Within PBEsol, diffusion of the interstitial Cl along the (11-22) twin boundary in WC-type TaN (remark: not checked against measurements; the defect's lowest form includes an antisite, and might come apart; some host atoms leave their sites in the lowest form) is found to have a point-defect segregation energy from bulk TaN (negative if exothermic) of -9.07 eV.